Computed values

crystal; functional; remark; result
Fd-3m C(100) on P4/nmm LaOF(001); r²SCAN+rVV10 with HSE06 band edges; -; "hole barrier from C into LaOF 1.72 eV; electron barrier from LaOF into C 0.64 eV"
Sb2TeSe2(0001)/NaErS2(0001) heterojunction; r²SCAN+rVV10 with HSE06 band edges; "4f levels left out; this method missed its lab check"; hole barrier from Sb2TeSe2 into NaErS2 -0.35 eV
SrMg2N2(0001)/4H SiC(0001)A heterojunction; r²SCAN+rVV10 with HSE06 band edges; -; "hole barrier from SrMg2N2 into SiC -0.85 eV; electron barrier from SiC into SrMg2N2 -1.05 eV"
ZnAs(001)/BiTaO4(010) heterojunction; r²SCAN+rVV10 with HSE06 band edges; -; "hole barrier from ZnAs into BiTaO4 1.60 eV; electron barrier from BiTaO4 into ZnAs -1.62 eV"
Cd2GeAs4(100)/CaF2(111) heterojunction; r²SCAN+rVV10 with HSE06 band edges; -; "hole barrier from Cd2GeAs4 into CaF2 4.62 eV; electron barrier from CaF2 into Cd2GeAs4 -4.14 eV"
As2O5(100)/CuInTe2(001) heterojunction; r²SCAN+rVV10 with HSE06 band edges; -; "hole barrier from As2O5 into CuInTe2 -3.43 eV; electron barrier from CuInTe2 into As2O5 -0.48 eV"
I-42d MgSiAs2(001) on P-4m2 AlGaAs2(001) [zincblende (100)], fit 3; r²SCAN+rVV10; not checked against measurements; "hole barrier from MgSiAs2 into AlGaAs2 -0.09 eV; electron barrier from AlGaAs2 into MgSiAs2 -0.01 eV"
ZnGeP2(101)/CuGaS2(101) heterojunction, coincidence cell 2; HSE06 hybrid DFT; this method missed its lab check; "hole barrier from ZnGeP2 into CuGaS2 0.24 eV; electron barrier from CuGaS2 into ZnGeP2 -0.08 eV"